crystal & space group & case & functional & remark & result \\
\hline
Ba$_5$Se$_4$Te & Immm & (100)-oriented surface, thickness t = 9.4 Å & HSE06 & - & average nearest-neighbor distance 3.167 Å; separation of the film's two opposite outermost atomic planes 7.424 Å; min. internuclear distance 3.133 Å \\
famatinite Cu3SbS4 & I-42m & Ni substituting for Cu (site 1 of 2), 1 in 12 & r2SCAN+rVV10 & - & density of states within about 0.4 eV of the Fermi energy 0.326 states/eV per atom \\
NiCu$_3$ & P4/mmm & (110)-oriented surface, thickness t = 7.1 Å & r2SCAN+rVV10 & - & WF 4.77 eV \\
Y4Au5In & P4/mmm & - & HSE03 & - & density of states within about 0.2 eV of the Fermi energy 0.514 states/eV per atom \\
NbPt$_6$Sn & P4/mmm & neutral Pt on the Sn site, 32-atom supercell & r2SCAN & - & avg. 1NN radial relaxation around the defect (+ outward, − inward) -0.004 Å; largest displacement magnitude among host-lattice atoms 0.034 Å \\
CrRh2 & Cmcm & (010) surface, 13.7 Å film & HSE06 & - & density of states within about 0.2 eV of the Fermi energy 0.856 states/eV per atom \\
HMnCl$_3$ & - & Cu incorporated on the Mn sublattice in a sheet, 1 out of 6 & TASK & not the ground state & total spin moment m$_s$ of the cell 26 μB; largest atomic spin magnetic moment 4.632 μB \\
CaMg$_6$Zn$_6$ & P6/mmm & Cd incorporated on the Mg sublattice (15-fold site), 1 out of 18 & r2SCAN & - & density of states within about 0.4 eV of the Fermi energy 0.287 states/eV per atom \\
Ta$_2$Pt & I4/mmm & - & OFR2 & doubtful: it includes the strain energy of another functional's geometry & E$_{form}$ -0.43 eV per atom \\
SrAg$_2$GeSi & I4mm & (100)-oriented surface, thickness t = 6.6 Å & vdW-DF2 & - & density of states within about 0.2 eV of the Fermi energy 0.430 states/eV per atom \\
Nb$_5$Pt & Cmmm & - & MGGAC & - & density of states within about 0.4 eV of the Fermi energy 0.847 states/eV per atom \\
KTlI2 & R-3m & (11-20) surface, 4.9 Å film & HSE06 & - & surface energy σ 0.11 J m⁻² \\
HgSn$_3$SbP & P2$_1$/m & - & GAM & doubtful: it includes the strain energy of another functional's geometry & E$_{form}$ 0.26 eV per atom \\
YGaF$_6$ & Fm$\bar{3}$m & (001)-oriented surface, thickness t = 16.2 Å & r2SCAN & - & calculated energy band gap 5.97 eV \\
YZrZn & Cmcm & neutral Zn vacancy, 36-atom supercell & r2SCAN & - & density of states within about 0.4 eV of the Fermi energy 0.829 states/eV per atom \\
CdZn$_2$S$_3$ & R3m & - & r2SCAN+D3(BJ) & - & calculated widest gap in the density of states around E$_F$ 2.074 eV; calculated energy of the lowest unoccupied state relative to the highest occupied state 2.074 eV \\